Computed values

Formula, Space group, Method, Result
CsSb2, C2/m, r2SCAN+rVV10, DOS effective mass m_d* of the conduction band 0.90 m_e; effective DOS N_c (T = 300 K) 2.1e+19 cm⁻³; energy separation between the two lowest conduction bands 0.42 eV; effective mass of a hole (m*_h) 0.37 m_e; density of states effective mass of holes 1.9 m_e; 300 K effective density of valence-band states N_V 6.5e+19 cm⁻³
CoRhF6, "P-1, triclinic", r2SCAN+U, DOS effective mass m_d* of the conduction band 8.4 m_e; effective DOS N_c (T = 300 K) 6.1e+20 cm⁻³; spacing of the two lowest conduction bands in the spin channel of the CBM 2.07 eV; effective mass of a hole (m*_h) 7.9 m_e; density of states effective mass of holes 10 m_e; 300 K effective density of valence-band states N_V 8.5e+20 cm⁻³
YZnSbO, "P4/nmm, tetragonal", r²SCAN, DOS effective mass m_d* of the conduction band 1.5 m_e; effective DOS N_c (T = 300 K) 4.5e+19 cm⁻³; energy separation between the two lowest conduction bands 0.00 eV; effective mass of a hole (m*_h) 0.33 m_e; density of states effective mass of holes 2.1 m_e; 300 K effective density of valence-band states N_V 7.7e+19 cm⁻³
CsAlP2Se3S4, C2, r2SCAN+rVV10, DOS effective mass m_d* of the conduction band 1.7 m_e; effective DOS N_c (T = 300 K) 5.5e+19 cm⁻³; energy separation between the two lowest conduction bands 0.31 eV; effective mass of a hole (m*_h) 2.4 m_e; density of states effective mass of holes 3.3 m_e; 300 K effective density of valence-band states N_V 1.5e+20 cm⁻³
Cs4Ge(P2S6)2, "C2/c, monoclinic", r2SCAN+rVV10, DOS effective mass m_d* of the conduction band 2.5 m_e; effective DOS N_c (T = 300 K) 1e+20 cm⁻³; energy separation between the two lowest conduction bands 0.00 eV; effective mass of a hole (m*_h) 15 m_e; density of states effective mass of holes 10 m_e; 300 K effective density of valence-band states N_V 8.3e+20 cm⁻³
chlorobenzoic acid (C7H5O2Cl), "P-1, triclinic", r2SCAN+rVV10, DOS effective mass m_d* of the conduction band 4.1 m_e; effective DOS N_c (T = 300 K) 2.1e+20 cm⁻³; energy separation between the two lowest conduction bands 0.08 eV; effective mass of a hole (m*_h) 5.4 m_e; density of states effective mass of holes 5.9 m_e; 300 K effective density of valence-band states N_V 3.6e+20 cm⁻³
C10H8AgCuN5O8, "P-1, triclinic", r2SCAN+rVV10, DOS effective mass m_d* of the conduction band 10 m_e; effective DOS N_c (T = 300 K) 8.5e+20 cm⁻³; spacing of the two lowest conduction bands in the spin channel of the CBM 0.22 eV; spin splitting between the conduction band edges 0.20 eV; effective mass of a hole (m*_h) 18 m_e; density of states effective mass of holes 6.9 m_e
Rb2SeI2Cl4, I4/m, r2SCAN+rVV10, DOS effective mass m_d* of the conduction band 1.1 m_e; effective DOS N_c (T = 300 K) 2.9e+19 cm⁻³; energy separation between the two lowest conduction bands 1.22 eV; effective mass of a hole (m*_h) 1.6 m_e; density of states effective mass of holes 2.5 m_e; 300 K effective density of valence-band states N_V 9.9e+19 cm⁻³
Li2UF5, "Pmmn, orthorhombic", r2SCAN+U, DOS effective mass m_d* of the conduction band 0.85 m_e; effective DOS N_c (T = 300 K) 2e+19 cm⁻³; spacing of the two lowest conduction bands in the spin channel of the CBM 0.17 eV; density of states effective mass of holes 45 m_e; 300 K effective density of valence-band states N_V 7.6e+21 cm⁻³; E(VB) − E(VB−1) in the spin channel of the valence-band maximum 0.00 eV
KAuH3, "I4/mmm, tetragonal", r²SCAN, DOS effective mass m_d* of the conduction band 2.5 m_e; effective DOS N_c (T = 300 K) 1e+20 cm⁻³; energy separation between the two lowest conduction bands 0.98 eV; effective mass of a hole (m*_h) 0.30 m_e; density of states effective mass of holes 1.2 m_e; 300 K effective density of valence-band states N_V 3.3e+19 cm⁻³
Zn2MnBr6, "Ibam, orthorhombic", r2SCAN+U+rVV10, DOS effective mass m_d* of the conduction band 0.39 m_e; effective DOS N_c (T = 300 K) 6.1e+18 cm⁻³; spacing of the two lowest conduction bands in the spin channel of the CBM 0.54 eV; effective mass of a hole (m*_h) 4.4 m_e; density of states effective mass of holes 3.6 m_e; 300 K effective density of valence-band states N_V 1.7e+20 cm⁻³
ordered Mg0.5Cd0.5Te0.75Se0.25, "C2, monoclinic", r2SCAN+rVV10, DOS effective mass m_d* of the conduction band 0.17 m_e; effective DOS N_c (T = 300 K) 1.7e+18 cm⁻³; energy separation between the two lowest conduction bands 1.07 eV; effective mass of a hole (m*_h) 0.75 m_e; density of states effective mass of holes 1.2 m_e; 300 K effective density of valence-band states N_V 3.2e+19 cm⁻³